DFT results

Compound, Symmetry, System, Method, Remark, Result
BaBr6Cs4, No. 167, +1.2% uniaxial strain along [11-20], DFT-PBE, doubtful, hole mass (harmonic mean over directions) 2.358 m_e
BrCl2ISr2, No. 160, +1.2% biaxial strain in the (0001) plane, DFT-PBEsol, -, "hole mass (harmonic mean over directions) 1.562 m_e; energy relative to the unstrained cell 0.798 meV/atom; mean in-plane stress, positive in tension 0.312 GPa"
AlBiFe2O6, R3, -0.75% uniaxial strain along [0001], DFT-PBEsol, -, "hole mass (harmonic mean over directions) 1.601 m_e; largest spin moment on one atom 3.637 μB; energy relative to the unstrained cell 0.356 meV/atom; uniaxial stress, positive in tension -1.190 GPa"
S5Se3W4, No. 156, -0.5% biaxial strain in the (0001) plane, vdW-DF-cx, -, hole mass (harmonic mean over directions) 0.857 m_e
Zn6SSe5, P3m1, -, DFT (LDA), -, hole mass (harmonic mean over directions) 0.300 m_e
Pb2ZrTiO6, I4mm, +2% biaxial strain in the (001) plane, DFT-PBEsol, -, "hole mass (harmonic mean over directions) 0.531 m_e; energy relative to the unstrained cell 7.422 meV/atom; mean in-plane stress, positive in tension 4.679 GPa"
lutetium sesquiselenide, No. 167, on the lattice of Lu2S3, DFT-PBEsol, -, hole mass (harmonic mean over directions) 0.271 m_e
ScNbO4, P-4m2, at 12 GPa, DFT-PBEsol, -, hole mass (harmonic mean over directions) 1.114 m_e